Computed values

CaRh2Ge2 (I4/mmm), point defect Vac_Ge^{×}, 25 atoms per supercell | r2SCAN+SOC | density of states N(E) averaged over approximately E_F ± 0.4 eV 0.406 states/eV per atom
A15 Mo3Ge (Pm-3n) | LDA | density of states N(E) averaged over approximately E_F ± 0.4 eV 0.520 states/eV per atom
SrMg2AuGa (I4mm), point defect Mg_Ga^{×}, 25 atoms per supercell | r²SCAN | density of states N(E) averaged over approximately E_F ± 0.4 eV 0.520 states/eV per atom
6R-tantalum(IV) selenide, point defect La_Ta (site 1 of 2), substituted fraction x = 1/8 | r2SCAN+SOC (remark: doubtful: the cells may differ in a second way, such as a distortion that only some of them made, so their differences needn't come from the stated change) | density of states N(E) averaged over approximately E_F ± 0.4 eV 0.432 states/eV per atom
CaPtGe (P31m) | TM | density of states N(E) averaged over approximately E_F ± 0.4 eV 0.439 states/eV per atom
BaMg2AgIn (I4mm), point defect Zn_Ag, x_Zn = 11.1% | HSE | density of states N(E) averaged over approximately E_F ± 0.4 eV 0.541 states/eV per atom
Mg3CuS2Te2 (C2) | HSE | density of states N(E) averaged over approximately E_F ± 0.4 eV 0.294 states/eV per atom
CaRuPtSi2 (I-4m2), point defect Ca_Pt^{×}, 25 atoms per supercell | optB88-vdW | density of states N(E) averaged over approximately E_F ± 0.4 eV 0.469 states/eV per atom